[HISS + one-dimensional multiphonon theory with HSE06 coupling] m-HfO2, Te incorporated on the O sublattice (Te_O), O site, CN = 3 (Hf), d_avg = 2.08 Å, M = 0 μB (q = 0), 1 μB (q = -1) (remark: from an extrapolated curve; near or past the s-wave limit, so it only shows fast capture; such values missed their lab check badly, and real capture can be far faster): electron-capture cross section of the 0 charge state at room temperature, direct multiphonon process = 1.7e-14 cm²